Computed values

We ran r2SCAN+rVV10 on the (01$\bar{1}$8) face of AgMgAc$_2$SbAs$_2$ (R3m) and found that its surface energy is 0.8 J/m².